Computed values

r2SCAN with HSE06 band edges gives Cu_{Ba} in rhombohedral BTO (remark: this method missed its lab check) a highest stable charge of 1 e and a lowest stable charge of -1 e.
r²SCAN gives an In atom (bonded to 5 O; to 6 O without the defect; 3.43 Å from the defect) at interstitial H (charge -1; as H on metal; nearest metals In at 1.7 Å, Ga at 1.9 Å, Ga at 2.9 Å, In at 3.4 Å and In at 3.5 Å) in a-InGaZnO4 (remark: such values missed their lab check, which had only other elements; a learned potential made the glass; usually not the lowest form at this charge) a quadrupole coupling C_Q of ¹¹⁵In of 235 MHz and a field-gradient asymmetry η of 0.88.
r2SCAN+rVV10 gives α-PbO2-structured TiO2 with 6 Sn replacing Ti for every 8 formula units (one quasi-random cell, stress-free, space group Pc) (remark: not checked against measurements; the α-PbO2-type cell's phonons weren't tested) a mean bond length of Sn of 2.059 Å, an effective coordination number of Sn of 5.9, a mean bond length of Ti of 1.942 Å and an effective coordination number of Ti of 5.2.
ωB97M-V//ωB97X-D3(BJ) gives gaseous OCH3⁺ (rearranged, cation of: methoxy radical) a ground-state spin multiplicity of 1.
transition-state theory on RPBE//r2SCAN+rVV10 predicts that the reaction PH3(g) + H* → PH2* + H2(g) (exchange with a surface group; the two bonds swap partners) at a surface Si atom on H-covered Si(001)-2×1, strained by +1.5% in its plane (2.44 nm² cell) (remark: not checked against measurements) has a log10 of the rate of crossing the barrier in s⁻¹ (from the gas at 1 Torr, per free site, 400 °C) of -14.2, a log10 of the rate of crossing the barrier in s⁻¹ (from the gas at 1 Torr, per free site, 600 °C) of -10.2, a log10 of the rate of crossing the barrier in s⁻¹ (from the gas at 1 Torr, per free site, 800 °C) of -7.7 and a log10 of the rate of crossing the barrier in s⁻¹ (from the gas at 1 Torr, per free site, 1000 °C) of -5.9.
r2SCAN+rVV10 gives a Cl atom (bonded to Ta, and to 2 Ru of the surface) of intact adsorbed TaCl5 on Ru(0001) surface with a 1/4 ML p(2×2) oxygen adlayer in hcp hollow sites (coverage 0.99 per nm²) a bond length Cl-Ta of 2.64 Å, a shortest bond length Cl-Ru (to the surface) of 2.48 Å, a longest bond length Cl-Ru (to the surface) of 2.49 Å and a height above the adsorbate-free surface's top heavy atom of 1.0 Å.
HSE06 + Boltzmann transport with a constant mean free path predicts that B19′ ZrCu (r2SCAN structure, axes a < b < c) (remark: the same calculation in r2SCAN missed its lab check; the lattice has imaginary phonons at 295 K in one or more functionals; the mean Hall coefficient's sign depends on the scattering that is assumed) has an ordinary weak-field Hall coefficient at 295 K (negative if electron-like) (averaged over directions) of 0.652 ×10⁻¹⁰ m³/C.
RPBE//r2SCAN+rVV10 predicts that the reaction Al* + WCl6(g) → [1 W in Al's place, with 3 Cl adsorbed]* + AlCl3(g) at a top Al atom (originally bonded to 3 O) on pristine α-Al2O3(0001) (1.37 nm² cell) (remark: not checked against measurements; the new atom lies far from the old one's site) has a reaction energy of the conversion of -4.23 eV.
collision-limit rate theory on ωB97M-V//ωB97X-D3(BJ) gives the vapor-phase conversion of CuI and Si2H6 into CuH and SiH3SiH2I by exchange of ligands (remark: not checked against measurements; no saddle was found, and the real rate may be far lower) a log10 of an upper bound on the rate constant in cm³ molecule⁻¹ s⁻¹ (100 °C, high-pressure limit) of -21.0, a log10 of an upper bound on the rate constant in cm³ molecule⁻¹ s⁻¹ (200 °C, high-pressure limit) of -18.5, a log10 of an upper bound on the rate constant in cm³ molecule⁻¹ s⁻¹ (300 °C, high-pressure limit) of -16.8 and a log10 of an upper bound on the rate constant in cm³ molecule⁻¹ s⁻¹ (400 °C, high-pressure limit) of -15.7.
r²SCAN gives the asymmetrical tilt grain boundary Σ3 (22-1)/(001), rotation axis [1-10], in fcc Au (remark: this method missed its lab check) a grain boundary energy of 0.263 J/m² and an excess volume per area of 0.23 Å.
LDA gives Hf0.5Zr0.5O2 (polar orthorhombic, Pca2_1) with Y on 6.25% of cation sites and O-site vacancies of which 1.56% of O sites are compensating and 3.12% uncompensated (stress-free, one quasi-random Hf15Zr15Y2O61 cell, uniform polarization reversal through the tetragonal structure) (remark: not checked against measurements) a switching barrier of 40.2 meV per formula unit, an energy of the reversed state relative to the start, with the dopants left in place of 19.7 meV per formula unit and a spontaneous polarization (half the charge switched along c) of 50.8 μC/cm².
ωB97X-D3(BJ) predicts that gaseous In(iPr)2 (name: diisopropylindium) has a In-C distance (center to ligand) of 2.225 Å and a C-In-C angle of 116 degrees.
r2SCAN-D4//ωB97X-D3(BJ) predicts that gaseous CuMe (name: methylcopper) (remark: not checked against measurements) has a vertical ionization energy of 8.75 eV, an adiabatic ionization energy of 8.63 eV, a vertical electron affinity of 0.50 eV, an adiabatic electron affinity of 0.52 eV and an anion vertical detachment energy of 0.57 eV.
LC-ωPBE predicts that near-interface trivalent silicon (two Si back bonds, one O back bond), HfO2 on Si(001) (0.4 Å into the Si from interface 1, the upper (001) face of Si against HfO2, total charge 0, reaction: Si• + H2O → Si-OH + H) (remark: one path at one site in one model; the released atom ends up bonded, not free; an end point may not be fully relaxed; more than one step, with one saddle converged; the path dips below its start; not checked against measurements) has a forward barrier of 0.71 eV.
GGA-PBEsol predicts that zinc- and silicon-codoped wurtzite AlN, with 16.7% and 16.7% of cation sites occupied, respectively ((0001) film at +2% biaxial strain, one quasi-random Al32Zn8Si8N48 cell, single domain) (remark: not checked against measurements) has an elastic constant C11 of 325 GPa, an elastic constant C12 of 105 GPa, an elastic constant C13 of 101 GPa, an elastic constant C33 of 311 GPa and an elastic constant C44 of 106 GPa.
HSE06 on r2SCAN geometries gives Si substituting for Ga at the As core of a 90° Shockley partial in GaAs (gallium arsenide) (F-43m, cubic) (Burgers vector 1/6⟨112⟩, line along ⟨110⟩, glide plane (111), core structure: glide set, with the double-period reconstruction, one defect per 16.0 Å of line) (remark: the same calculation in r2SCAN missed its lab check in Si; includes the potential of a charged line, which depends on the cell) a binding energy to the dislocation (positive if they attract, Fermi level 0.25 eV above the valence band) of 0.04 eV and a binding energy to the dislocation (positive if they attract, Fermi level 1.11 eV above the valence band) of 1.40 eV.